[harmonic transition-state theory on RPBE//rev-vdW-DF2] Al(CH₃)Cl₂* → Al(CH₃)Cl* + Cl* on Mo(110) (remark: a pose with a barely broken bond is lower; no saddle, as the path falls straight to the products; a reactant or product has no intact minimum; further bonds break past the saddle): log10 of the backward rate constant in s⁻¹ (300 °C, per site at unit coverages) = 11.5